DFT results

Q: What does vdW-DF2 give for the neutral C_i defect in ZrPd2P2 (P-3m1) (30-atom cell, from the pure elements) (remark: doubtful: it includes the strain energy of another functional's geometry)?
A: The formation energy is 3.23 eV.

Task: estimate the r2SCAN result for the neutral Mg_i defect in Mg3MnN3 (P-3) (42-atom cell, from the pure elements).
Answer: formation energy 2.52 eV

Task: estimate the optB88-vdW result for the neutral v_Ge defect (site 1 of 3) in La2Ir3RhGe4 (P-4m2) (30-atom cell, from the pure elements) (remark: doubtful: it includes the strain energy of another functional's geometry).
Answer: formation energy 1.51 eV

Q: What does PET-OMAD-S (machine-learned potential) give for the neutral Ag_i defect in Au2Ag (I4_1/amd) (24-atom cell, Ag-rich)?
A: The formation energy is 4.53 eV.

Task: estimate the r2SCAN result for the neutral v_Ge defect in ZrFe3Ge2 (P6_3/mmc) (36-atom cell, from the pure elements).
Answer: formation energy 1.88 eV

Q: What does OFR2 give for the neutral Ge_Ru defect in Ru2GeSi (Fm-3m) (32-atom cell, from the pure elements) (remark: doubtful: it includes the strain energy of another functional's geometry)?
A: The formation energy is 4.29 eV.

Task: estimate the OFR2 result for a neutral O vacancy in Sc3InO (Pm-3m) (35-atom cell, from the pure elements) (remark: doubtful: it includes the strain energy of another functional's geometry).
Answer: formation energy 6.50 eV

Q: What does r²SCAN+SOC give for the neutral v_Ti defect (8-fold site) in Ti3Mo2Si3 (Amm2) (32-atom cell, from the pure elements) (remark: doubtful: it includes the strain energy of another functional's geometry)?
A: The formation energy is 2.54 eV.

Task: estimate the r2SCAN result for the neutral Sb_In defect (next to 3 P and 1 Sb) in In2Ga4P3Sb3 (P3m1) (48-atom cell, from the pure elements).
Answer: formation energy 2.30 eV

Q: What does PBEsol give for the neutral v_Zn defect (site 3 of 4) in CdHgZn4S6 (P3m1) (36-atom cell, from the pure elements)?
A: The formation energy is 3.91 eV.

Q: What does MS-PBEl give for the neutral v_Ti defect in Ti2Ir (I4/mmm) (27-atom cell, Ir-rich) (remark: doubtful: it includes the strain energy of another functional's geometry)?
A: The formation energy is 2.87 eV.

Q: What does r2SCAN give for the neutral v_Te defect (site 1 of 4) in Mg3Zn5Se4Te4 (Pm) (32-atom cell, from the pure elements)?
A: The formation energy is 3.33 eV.

Task: estimate the PBEsol result for the neutral In_Ga defect (site 6 of 6) in InGa6AlSb8 (P1) (32-atom cell, from the pure elements).
Answer: formation energy 0.13 eV

Q: What does AM05 give for the neutral v_K defect (site 2 of 2) in K3In2Br5 (I4/mmm) (30-atom cell, from the pure elements) (remark: doubtful: it includes the strain energy of another functional's geometry)?
A: The formation energy is 3.43 eV.

Task: estimate the PBEsol result for the neutral B_i defect in Zr10Ga6C (P-31m) (34-atom cell, from the pure elements).
Answer: formation energy -1.27 eV

Task: estimate the r²SCAN+SOC result for the neutral v_Hf defect (site 5 of 5) in Hf5ZrC3N3 (P3m1) (36-atom cell, from the pure elements) (remark: doubtful: it includes the strain energy of another functional's geometry).
Answer: formation energy 2.79 eV